DFT results

With mBEEF, we obtain for Sr$_2$CdI$_6$ (#162) (remark: doubtful: it includes the strain energy of another functional's geometry) an E$_{form}$ of -1.6 eV/atom.